Simulation summary

At the ωB97M-V/SMD//B3LYP-D4 with no outer waters level, the [TeOF5]⁻ anion in water (singlet state, octahedral geometry) shows a Te charge in Knizia's intrinsic atomic orbital scheme of 3.00 e, a mean IAO charge of the coordinated fluorine atoms of -0.59 e and an IAO charge q(O) of the oxo group of -1.03 e.
At the ωB97M-V/SMD//B3LYP-D4 with no outer waters level, [TeO2(OH)2]²⁻ dissolved in water (sawhorse structure, 2S + 1 = 1) shows a Te charge in Knizia's intrinsic atomic orbital scheme of 1.91 e, an avg. O(oxo) IAO charge of -1.25 e, an average IAO charge per hydroxide ligand of -0.70 e and a most positive H atomic charge (IAO) of 0.359 e.
According to ωB97M-V/SMD//B3LYP-D4 with no outer waters, [TeF2(OH)2] in water (sawhorse structure, 2S + 1 = 1) has a Te charge in Knizia's intrinsic atomic orbital scheme of 2.23 e, a mean IAO charge of the coordinated fluorine atoms of -0.67 e, an average IAO charge per hydroxide ligand of -0.44 e and a most positive H atomic charge (IAO) of 0.419 e.
At the ωB97M-V/SMD//B3LYP-D4 with no outer waters level, [TeCl6]²⁻ dissolved in water (singlet state, octahedral geometry) shows a Te charge in Knizia's intrinsic atomic orbital scheme of 1.58 e and a mean IAO charge of the coordinated chlorine atoms of -0.60 e.